Simulation summary

With PBEsol (partly with r2SCAN force constants) + T-matrix and Boltzmann transport, we obtain for B_Be in wurtzite BeO (defect charge -1, B in a relaxed off-site position, scattering by free carriers excluded, 1e20 defects per cm³, mean over crystal directions) (remark: the same calculation in r2SCAN missed its lab check on dopants that give free carriers) a lattice thermal conductivity at 300 K (with only the defect's mass change) of 368 W/(m K). With harmonic transition-state theory on optB88-vdW//rev-vdW-DF2, we obtain for the bond scission of adsorbed CH2C(C)C(C)CH2O that gives CH2C(C)C(C)CHO* and H* on ruthenium (0001) (remark: the same calculation in rev-vdW-DF2 missed its lab check on barriers) a log10 of the forward rate constant in s⁻¹ (200 °C) of 4.0, a log10 of the forward rate constant in s⁻¹ (300 °C) of 5.6, a log10 of the forward rate constant in s⁻¹ (400 °C) of 6.7 and a log10 of the backward rate constant in s⁻¹ (300 °C, per site at unit coverages) of 2.7. Calculations on gaseous ReF6 (name: rhenium hexafluoride) with ωB97M-V without VV10//ωB97X-D3(BJ) yield a dipole moment of 0.00 D. With RPBE//rev-vdW-DF2, we obtain for cyclo[CH(CH3)CH2CH2CH2CH2]_ads → cyclo[C(CH3)CH2CH2CH2CH2]_ads + H_ads at the iridium (111) surface (remark: the reactant is unbound in this method, so this means little) an activation barrier from the adsorbed reactant of 1.14 eV. With rev-vdW-DF2, we obtain for CHCHCCHCH adsorbed on the Cu(111) surface a shortest bond from adsorbate C to surface Cu of 1.95 Å, a C-H bond length within the adsorbate of 1.10 Å and a longest C-C bond length within the adsorbate of 1.43 Å. With optB88-vdW//rev-vdW-DF2, we obtain for the reaction MeCpH* → (MeCp)* + H* on Rh(111) (MeCpH: 1-methylcyclopentadiene) (remark: the same calculation in rev-vdW-DF2 missed its lab check) an activation barrier from the adsorbed reactant of 0.42 eV and an energy of the transition state relative to the gas-phase reactant of -1.87 eV. With LDA, we obtain for an uncharged 180° domain wall in an NbOI2-type monolayer of NbOCl2 (at +2% strain along the metal-oxygen chain axis with the other axis held, started within a pair of chains, two walls per 2 cells) (remark: not checked against measurements; the wall may be at a saddle, and functionals differ widely) a wall energy (negative if stripes are preferred) of 0.97 meV/Å and a peak polar displacement between the walls as a share of the uniform layer's of 0.98. Calculations on a surface Hf atom (bonded to 7 O; 1.5 Å below the adsorbate-free surface's top heavy atom) beside intact adsorbed SF6 on hydroxyl-covered monoclinic HfO2(-111) with OH densities of 2.3 nm⁻² (terminal) and 2.3 nm⁻² (bridging) (0.76 nm⁻² coverage) with PBEsol ΔSCF on r2SCAN+rVV10 geometries (remark: its lab check passed, but had no case like this; its calibration, in a metal, may not carry over; less sure for a transition metal in a compound) yield a core-level Hf 4f7/2 binding energy (from the vacuum level of the adsorbate-free surface, calibrated to one measured line) of 21.27 eV. With HSE06 ΔSCF on r2SCAN+rVV10 geometries, we obtain for a C atom (in a molecule with no bond to the surface; bonded to H, C and N; one of 2 alike) of intact adsorbed imidazole on a-SiO2 with OH coverage of 4.1 nm⁻² (0.69 nm⁻² coverage) (remark: its lab check passed, but had no case like this; one small patch, and a learned potential made the glass; the surface is metastable, as it has a lower form) a core-level C 1s binding energy (from the vacuum level of the adsorbate-free surface, calibrated to one measured line) of 290.81 eV. Calculations on Ni_Al in zinc-blende AlSb with HSE06 yield a distance from the Ni atom to its nearest neighbour, Sb (charge 0) of 2.56 Å, a displacement of the Ni atom from the lattice site (charge 0) of 0.13 Å, a distance from the Ni atom to its nearest neighbour, Sb (charge -1) of 2.56 Å, a displacement of the Ni atom from the lattice site (charge -1) of 0.11 Å, a distance from the Ni atom to its nearest neighbour, Sb (charge -2) of 2.52 Å and a displacement of the Ni atom from the lattice site (charge -2) of 0.04 Å. With ωB97M-V//ωB97X-D3(BJ), we obtain for the Sn⁻ + OH channel in DEA to Sn(OH) in the gas phase (remark: not checked against measurements) a thermochemical threshold energy at 0 K of 2.60 eV. Calculations on the gas-phase dissociation AlCl(OSiMe3) → AlCl + OSiMe3 with PBE0-D3(BJ)//ωB97X-D3(BJ) (remark: not checked against measurements) yield a bond dissociation energy at 0 K of 3.65 eV. Calculations on the gas-phase dissociation GaH3(OH2) → GaH3 + H2O with B2GP-PLYP-D3(BJ)//ωB97X-D3(BJ) (remark: not checked against measurements) yield a bond dissociation energy at 0 K of 0.46 eV. With HSEsol, we obtain for In_Sn in tetragonal rutile SnO2 (ground-state structure at each charge state q) (remark: the supercell may bias an open shell's anisotropy; not checked against measurements) a slope of the formation energy with tensile biaxial strain in the (001) plane (charge +1, Fermi level at the valence band top) of -92 meV/% and a slope of the formation energy with tensile strain under uniaxial stress along [100] (charge +1, Fermi level at the valence band top) of -18 meV/%. With optB88-vdW//rev-vdW-DF2, we obtain for the surface reaction AlCl(ads) + H(ads) → Al(ads) + HCl(ads) on W(110) (remark: the same calculation in rev-vdW-DF2 missed its lab check) an activation barrier from the separately adsorbed reactants of 2.29 eV. Calculations on one added water molecule (whole or as two hydroxyls) in amorphous Ga-Zn oxide (Ga:Zn = 5:1) (at a site beside a void where it rests at charge 0 as two hydroxyls, with O bonded to Ga at 1.91 Å, Zn at 2.08 Å, and O bonded to Ga at 1.95 Å, Zn at 2.08 Å, Ga at 2.09 Å) with DD-PBE0 (remark: a learned potential made the glass; not checked against measurements, and a related check on crystals missed; one site in one model) yield an energy as two hydroxyls less that as the whole molecule of -0.45 eV. Calculations on the layered Ruddlesden-Popper perovskite Ba2TiO4 (I4/mmm phase, (001) film, biaxial strain of -2%) with r2SCAN+rVV10 (remark: not checked against measurements) yield a mean bond length of Ba of 2.775 Å, a shortest bond of Ba of 2.772 Å, an effective coordination number of Ba of 9, a largest displacement of Ba from its ideal site of 0.05 Å, a mean bond length of Ti of 1.971 Å and a shortest bond of Ti of 1.960 Å. Calculations on the gas-phase dissociative electron attachment e⁻ + TiCpBr2 → TiCpBr + Br⁻ with ωB97M-V//ωB97X-D3(BJ) (remark: not checked against measurements) yield a thermochemical threshold energy at 0 K of 0.34 eV. With r2SCAN ΔSCF on r2SCAN+rVV10 geometries, we obtain for an O atom (in C5H3F6O2; bonded to C, and to Si of the surface; accepting an H bond from O) of reacted hexafluoroacetylacetone (enol) (turned into C5H3F6O2 (with H from the slab, on Si)) on H/Si(111) (1 ML, one H on each top Si) (0.87 nm⁻² coverage) (remark: not checked against measurements; other products may be lower) a core-level O 1s binding-energy shift (relative to O bonded to C in gaseous Hhfac) of -1.93 eV, an initial-state part of the O 1s shift (relative to O bonded to C in gaseous Hhfac) of -0.29 eV and a final-state (screening) part of the O 1s shift (relative to O bonded to C in gaseous Hhfac) of -1.64 eV. Calculations on O vacancy with added H near the amorphous HfO2/amorphous InGa3Zn2O8 interface (5.8 angstroms inside the HfO2 (amorphous) from interface 1) with r2SCAN (remark: one site in one model; the passivant doesn't stay bonded at the defect; this method missed its lab check) yield a O-H bond length (charge state +3) of 0.970 Å, a harmonic O-H stretch wavenumber (charge state +3) of 3670 cm-1, an anharmonic O-H stretch wavenumber (charge state +3) of 3485 cm-1, a harmonic O-D stretch wavenumber (charge state +3) of 2672 cm-1 and an anharmonic O-D stretch wavenumber (charge state +3) of 2573 cm-1. Calculations on C_O in sapphire (Al2O3) (charge +1, spin 1/2, about C1 symmetry, nucleus: Al with 6 O at 1.83 to 1.97 Å, 2.92 Å from the atom with the most spin) with r2SCAN on HSE06 geometries (remark: this charge is never the stable one) yield a quadrupole coupling eQVzz/h of ²⁷Al of 4.75 MHz and a net spin on the atom (in its Voronoi cell) of 0.006 electrons. With optB86b-vdW on r2SCAN geometries, we obtain for Pt_Ta in hexagonal TaSi2 (P6_222, no. 180) (remark: not checked against measurements) a solution energy (against bulk Pt and bulk Ta) of 1.83 eV. With r2SCAN, we obtain for missing O atom near the interface of amorphous HfO2 with amorphous InGaZn4O7 (1.8 Å into the amorphous InGaZn4O7 from interface 1, total charge +2, reaction: H in the O vacancy + H on a nearby anion → the vacancy + H2) (remark: one path at one site in one model; the reactants have a lower arrangement; only H's modes are counted, with one too many at the saddle; not checked against measurements) a zero-point correction to the forward barrier (with hydrogen) of -0.094 eV, a zero-point correction to the forward barrier (with deuterium) of -0.067 eV, a zero-point correction to the reverse barrier (with hydrogen) of -0.035 eV, a zero-point correction to the reverse barrier (with deuterium) of -0.025 eV, a zero-point correction to the reaction energy (with hydrogen) of -0.059 eV and a zero-point correction to the reaction energy (with deuterium) of -0.042 eV. Calculations on the gas-phase reaction AlH2Me → AlH + CH4 with transition-state theory on CCSD(T)//PBE0-D3(BJ) (remark: not checked against measurements) yield a log10 of the high-pressure rate constant in s⁻¹ (200 °C) of -20.0, a log10 of the high-pressure rate constant in s⁻¹ (300 °C) of -14.0 and a log10 of the high-pressure rate constant in s⁻¹ (400 °C) of -9.8.